| Compound | Symmetry | System | Theory | Surface energy per unit area [J/m²] |
|---|---|---|---|---|
| CdSiP2(100) surface | P41212, #92 | - | r²SCAN+rVV10 | 0.64 |
| Ga4SnSb2Te(102) surface | I-42m, #121 | - | r²SCAN+rVV10 | 0.67 |
| BeAl2SeS3(010) surface | Pnma, #62 | - | r²SCAN+rVV10 | 0.31 |
| Mg2SeS | Pnma | (001) surface | r²SCAN | 0.47 |